Computed values

Formula & Symmetry & Method & Remark & Result \\
\hline
monoclinic Au2Pd5 & No. 15 & r2SCAN & - & occupation n_4d per Pd atom 9.3; occupied Pd 4d band centre relative to E_F -2.22 eV; occupation n_5d per Au atom 9.7; occupied Au 5d band centre relative to E_F -3.92 eV \\
monoclinic Nb2PdS2Se4 & No. 12 & r2SCAN+rVV10 & metallic, and in good metals electrons carry most of the heat & bulk modulus divided by modulus of rigidity 1.88; longitudinal wave velocity 3.57 km/s; transverse sound velocity 1.99 km/s; mean sound speed 2.22 km/s; characteristic Debye temperature Θ 239 K; minimum lattice thermal conductivity 0.55 W m⁻¹ K⁻¹ \\
tetragonal Cu2F7K3 & No. 139 & r2SCAN+U & - & occupation n_3p per K atom 6.0; DOS-weighted average of E − E_VBM over occupied K 3p states -11.73 eV; occupation n_3d per Cu atom 9.1; DOS-weighted average of E − E_VBM over occupied Cu 3d states -3.69 eV; occupation n_2p per F atom 5.8; DOS-weighted average of E − E_VBM over occupied F 2p states -3.41 eV \\
Sc2PdCuAl4 & Amm2 & r2SCAN & - & unscreened intraband plasma energy 3.25 eV; minimum unscreened ħω_p over polarizations 2.16 eV; lowest plasmon energy 15.31 eV; plasmonic FOM (−Re ε/Im ε) at 633 nm 0.12; solar absorptance of an opaque sample 43 %; luminous transmittance of a 10 nm thick film 23 % \\
cubic B3H12Th & No. 226 & r2SCAN & - & occupation n_6d per Th atom 2.1; occupied Th 6d band centre relative to E_F -6.10 eV; occupation n_5f per Th atom 0.6; occupied Th 5f band centre relative to E_F -3.90 eV; occupation n_2p per B atom 2.6; occupied B 2p band centre relative to E_F -6.55 eV \\
monoclinic BaHISe & No. 12 & r2SCAN+rVV10 & - & magnitude of the I quadrupole coupling constant 59.8 MHz; highest I NQR frequency 16.1 MHz \\
C31H16BF13N2 & P1 & r2SCAN + spin-orbit coupling & - & valence-band spin splitting Δ_v 0.00 meV; conduction band spin-splitting energy 0.00 meV \\
Li4PbMnO6 & C2 & r2SCAN+U & - & V/N 9.7 Å³ per atom \\
monoclinic Al2Fe3O12Si3 & No. 9 & r2SCAN+U & - & elastic modulus c11 307 GPa; elastic modulus c12 114 GPa; elastic modulus c13 117 GPa; elastic modulus c22 311 GPa; elastic modulus c23 114 GPa; elastic modulus c33 307 GPa \\
tetragonal LaOSbZn & No. 129 & r2SCAN & - & calculated VBM–CBM gap 0.20 eV \\
orthorhombic AgEuTe3Y & No. 63 & HSE06 & - & calculated VBM–CBM gap 1.19 eV \\
monoclinic CuGdS2 & No. 14 & r2SCAN & - & density of states effective mass for electrons 0.74 mₑ; N_c at room temperature 1.6e+19 per cm³; energy distance to the next-lowest conduction band with the same spin orientation 0.33 eV; effective hole mass 0.72 mₑ; valence-band density-of-states effective mass 0.95 mₑ; VB effective density of states at room temperature 2.3e+19 per cm³ \\
tetragonal AuGa2PtSr & No. 129 & r2SCAN & - & d_NN(Pt–Ga) 2.48 Å; d_NN(Au–Ga) 2.63 Å; d_NN(Sr–Ga) 3.38 Å \\
monoclinic BrHK & No. 12 & r2SCAN+rVV10 & - & electron effective mass 0.93 mₑ \\
La2CoNiSn4 & Amm2 & r2SCAN & - & bulk modulus K 78 GPa \\
triclinic N2OZr2 & No. 1 & r2SCAN & - & bulk modulus K 213 GPa \\
orthorhombic O2Rb2Sn & No. 19 & r2SCAN shifted to the HSE06 gap & - & direct absorption edge (α = 1 μm⁻¹) 3.02 eV; calculated onset–gap separation (E_onset − E_gap) 0.00 eV; direct absorption edge (α = 10 μm⁻¹) 3.34 eV; α_direct at λ = 589 nm 0.00 per μm; ideal solar conversion efficiency of a 0.5 micron thick PV cell without phonon-assisted absorption 4.2 % \\
rhombohedral C2ScTa & No. 166 & r2SCAN & - & reflectivity (450 nm) 41 %; reflectivity (550 nm) 44 %; reflectivity (633 nm) 45 %; reflectivity (650 nm) 46 % \\
tetragonal BIn2Mg2Rh4 & No. 139 & r2SCAN & - & unscreened intraband plasma energy 5.20 eV; minimum unscreened ħω_p over polarizations 4.39 eV; lowest plasmon energy 14.48 eV; plasmonic FOM (−Re ε/Im ε) at 633 nm 0.14; solar absorptance of an opaque sample 44 %; luminous transmittance of a 10 nm thick film 33 % \\
Ca2FeAl2Si4BO16 & P-1 & r2SCAN+U & - & magnetic moment per atom 0.19 Bohr magnetons per atom \\
monoclinic BBaNaO3 & No. 12 & r2SCAN & - & rate of change of the band gap with pressure 71.9 meV/GPa; calculated bandgap volume deformation potential α_V -5.02 eV; calculated V(∂E_g^dir/∂V) -5.02 eV; bulk modulus 69.8 GPa \\
hexagonal B4FeW & No. 187 & r2SCAN & - & average Bader volume of W 12.6 Å^3; average Bader volume of Fe 9.7 Å^3; average Bader volume of B 7.5 Å^3 \\
tetragonal As2LaRh5Sr & No. 123 & r2SCAN & - & Sr 4d partial density of states at the Fermi level per eV per Sr atom 0.096; La 5d partial density of states at the Fermi level per eV per La atom 0.18; La 4f partial density of states at the Fermi level per eV per La atom 0.020; Rh 4d partial density of states at the Fermi level per eV per Rh atom 0.58; As 4s partial density of states at the Fermi level per eV per As atom 0.025; As 4p partial density of states at the Fermi level per eV per As atom 0.17 \\
cubic AlCoCrRu & No. 216 & HSE06 & - & calculated VBM–CBM gap 0.46 eV \\
hexagonal Ag2Ca & No. 191 & r2SCAN & - & perceptual lightness L* 89; color coordinate a* -2; yellowness (b*) 0.00; chroma in the CIE L*a*b* colour space 2 \\
(AsCl4)(AsF6) & P4/n & r2SCAN+rVV10 & - & elastic modulus c16 0.1 GPa \\
tetragonal GaH8N4Rb & No. 85 & r2SCAN + spin-orbit coupling & - & valence-band spin splitting Δ_v 0.00 meV; valence-band linear Rashba/Dresselhaus spin-splitting coefficient 0.00 eV Å; conduction band spin-splitting energy 0.00 meV; spin-splitting parameter α of the conduction band 0.00 eV Å \\
Cu2SiS3 & Fdd2 & r2SCAN shifted to the HSE06 gap & - & static refractive index n(0) 2.68; ε_inf 7.16; 589 nm refractive index 2.92; long-wavelength birefringence 0.008; double refraction for 589 nm light 0.037; direct absorption edge (α = 1 μm⁻¹) 2.41 eV \\
tetragonal In2SSe2 & No. 109 & r2SCAN+rVV10 & - & avg. Bader charge (In) 1.18 e; avg. Bader charge (Se) -0.74 e; avg. Bader charge (S) -0.87 e \\
monoclinic NiAu2(NH3)2(CN)4 & No. 15 & r2SCAN+rVV10 & - & energy above hull (E_hull) 177 meV/atom; cohesive energy per atom 4.54 eV atom⁻¹; density ρ 3.89 g/cc; formation enthalpy with spin-orbit coupling -0.008 eV atom⁻¹ \\
orthorhombic GeRu5Sc6 & No. 71 & r2SCAN & - & reflectivity (450 nm) 40 %; reflectivity (550 nm) 46 %; reflectivity (633 nm) 47 %; reflectivity (650 nm) 49 % \\
tetragonal HfMnPt6 & No. 123 & r2SCAN & - & avg. Bader charge (Hf) 2.00 e; avg. Bader charge (Mn) 1.11 e; avg. Bader charge (Pt) -0.52 e \\